crystal; space group; system; theory; remark; result
one Pt atom on free-standing monolayer 1H-WSe2 with two neighbouring empty Se columns; -; where it lands, in a periodic sheet of 77 atoms; r2SCAN+rVV10; -; "HOMO level, with the atom-side vacuum level as zero -5.22 eV; LUMO level, with the atom-side vacuum level as zero -4.46 eV"
gaseous TiCl3(OPh)⁺; -; doublet, cation of: trichloro(phenoxo)titanium; ωB97X-D3(BJ); -; "shortest centre–ligand Ti–Cl bond distance 2.131 Å; maximum Ti–Cl distance (central atom to ligand) 2.142 Å; interatomic distance d(Ti-O) 1.874 Å; minimum Cl-Ti-Cl angle 111 °; maximum Cl-Ti-Cl angle 112 °; smallest Cl–Ti–O bond angle 107 °"
gas-phase dissociative ionization e⁻ + AlH2(OMe) → AlH(OMe) + H⁺ + 2 e⁻; -; -; CCSD(T)//ωB97X-D3(BJ); not checked against measurements; thermochemical reaction threshold ΔE(0 K) 17.20 eV
hydroxylated α-Al2O3(0001) slab bearing 15.3 bridging OH per square nanometer of surface; -; "band of the O-H stretch of OH bonded to two Al (the higher in wavenumber of 2 such; 2 modes per cell) at the reacting site before the step O-H* + SiH2Cl2 → O-SiH2Cl* + HCl, supercell cross-section 1.4 nm²"; rev-vdW-DF2; such values missed their lab check in r2SCAN+rVV10; intensity-weighted average harmonic wavenumber 3732 1/cm
monoclinic GaAl7N8; Cm, monoclinic; C_N center, ordered alloy, substitution at a 2a site surrounded by 3 aluminum and 1 gallium atoms on average 1.91 Å away, grown to best favour this substitution, with carbon and nitrogen chemical potentials of 0 and -1.3 eV referenced to the pure elements; r2SCAN with HSE06 band edges; not checked against measurements; formation energy for EF in the middle of the band gap 2.68 eV
an O vacancy in amorphous In-Ga-Zn oxide (In:Ga:Zn = 1:3:2); -; mean over sites; HSE06 (relaxed in HSE06); "a learned potential made the glass; not checked against measurements; in r2SCAN it would probably ionise first at most sites; a larger cell would probably lower r2SCAN's barrier at some sites"; lowest single-hop migration barrier of the vacancy in charge state 0 1.32 eV
Cu substituting for Ru in amorphous Ru50Zr50; -; arithmetic mean over sites; RPBE on r2SCAN geometries; "not checked against measurements; a learned potential made the glass"; substitutional energy with respect to bulk copper and bulk ruthenium 0.24 eV
AsH3 adsorbate on the clean (111) surface of iridium; -; intact molecule, surface coverage 0.98 nm^-2; r2SCAN+rVV10; at best metastable, as a reacted form is lower in r2SCAN+rVV10; "closest bonding distance of adsorbate As to surface Ir 2.37 Å; maximum change in As–H bond length upon adsorption -0.012 Å"